Simulation summary

bare β-Si₃N₄ (0001) surface, C atom (bonded to 3 H and C; C-C 1.53 Å) of intact adsorbed GaEt3, surface coverage 0.67 nm⁻²
functional: PBEsol ΔSCF on r2SCAN+rVV10 geometries
remark: not checked against measurements; the surface is metastable, as it has a lower form; partly dissociated, with a bond stretched by over 18%; at best metastable, as a reacted form is lower
C 1s binding energy shift relative to C bonded to 3 H and C in gas-phase GaEt3: 0.34 eV

process HF + Si(OH)₃(SbH₂) → SiF(OH)₃ + SbH₃ in the aqueous phase, un-ionized molecules at 1 M in pure water, without explicit solvation
functional: DLPNO-CCSD(T)/CBS//B3LYP-D4 plus ωB97M-V/SMD solvation
remark: checked against only a few measurements; the continuum hydrates HF too weakly
reaction free energy at 25 °C: -128.7 kJ/mol

Hf at the coincidence interface of Mo(110) with β-Si3N4(0001), most stable site, one solute atom per 1.05 nm², matched at 15:2 surface cells, rotated by 19.5°, Si3N4 strained by 3.6% and 1.5%
functional: DFT (r2SCAN)
remark: an idealized interface, with no sites tried inside the Si3N4
smallest Hf-N spacing around the Hf solute: 2.16 Å
smallest Hf-Mo spacing around the Hf solute: 2.79 Å
Bader charge of the hafnium solute: 1.56 e
Voronoi atomic volume of segregated Hf: 16.5 Å³

amorphous In-Ga-Zn oxide (In:Ga:Zn = 3:2:1), Ga atom (bonded to 5 O; 2.38 Å from the defect) at interstitial H (charge -1; as a hydroxyl; nearest metals Zn at 2.4 Å, Ga at 2.4 Å, Ga at 2.5 Å, Ga at 2.7 Å and In at 2.9 Å)
functional: HSE06 on r2SCAN geometries
remark: such values missed their lab check; a learned potential made the glass; metals trap two of the electrons, and in HSE06 such forms are almost never as stable as charge +1; includes a lasting rearrangement of the glass; the sign means little, as η is near 1
quadrupole interaction constant C_Q of the ⁷¹Ga nucleus: -21.7 MHz